In3O4P (space group P6_3), hole trapped by its own lattice distortion
functional: r2SCAN
remark: no self-trapped carrier was found
polaron stabilization energy: 0.00 eV

C3N6Sc2 (space group R-3c), hole trapped by its own lattice distortion
functional: r2SCAN
polaron stabilization energy: 0.42 eV
energy level above the valence band maximum: 1.06 eV
energy cost of the lattice distortion: 0.64 eV

GeSe2 (space group Fdd2), electron self-trapping
functional: r2SCAN+rVV10
polaron stabilization energy: 0.06 eV
trap level below the conduction band edge: 0.84 eV
energy cost of the lattice distortion: 0.78 eV

CdSe4Zn3 (space group P-4m2), electron self-trapping
functional: r2SCAN+rVV10
remark: no self-trapped carrier was found
polaron stabilization energy: 0.00 eV

Ba2NbO6Tm (space group Fm-3m), electron self-trapping
functional: r2SCAN
polaron stabilization energy: 0.18 eV
trap level below the conduction band edge: 0.97 eV
energy cost of the lattice distortion: 0.79 eV

MgCdO2 (space group R-3m), self-trapped electron
functional: r2SCAN
remark: no self-trapped carrier was found
polaron stabilization energy: 0.00 eV

orthorhombic InO4V, hole trapped by its own lattice distortion
functional: r2SCAN
polaron stabilization energy: 0.33 eV
energy level above the valence band maximum: 1.23 eV
energy cost of the lattice distortion: 0.90 eV

As2Pt (space group Pa-3), hole trapped by its own lattice distortion
functional: r2SCAN
remark: no self-trapped carrier was found
polaron stabilization energy: 0.00 eV

Ba3As2P4O16 (space group C2/c), self-trapped electron
functional: r2SCAN
polaron stabilization energy: 2.13 eV
trap level below the conduction band edge: 4.32 eV
energy cost of the lattice distortion: 2.19 eV

BaMg5Bi4 (space group P-3m1), self-trapped hole
functional: r2SCAN+rVV10
remark: no self-trapped carrier was found
polaron stabilization energy: 0.00 eV

rock-salt MgSe (space group Fm-3m), self-trapped electron
functional: r2SCAN
remark: no self-trapped carrier was found
polaron stabilization energy: 0.00 eV

CoP2 (space group P2_1/c), hole trapped by its own lattice distortion
functional: r2SCAN
remark: no self-trapped carrier was found
polaron stabilization energy: 0.00 eV

BeO4Zn3 (space group Pmn2_1), hole trapped by its own lattice distortion
functional: r2SCAN
remark: no self-trapped carrier was found
polaron stabilization energy: 0.00 eV

wurtzstannite Cu2GeHgS4, electron self-trapping
functional: r2SCAN
remark: no self-trapped carrier was found
polaron stabilization energy: 0.00 eV

Bi2SSe2 (space group R3m), hole trapped by its own lattice distortion
functional: r2SCAN+rVV10
remark: no self-trapped carrier was found
polaron stabilization energy: 0.00 eV

Ag5O4PSe (space group P4/nmm), electron self-trapping
functional: r2SCAN
remark: no self-trapped carrier was found
polaron stabilization energy: 0.00 eV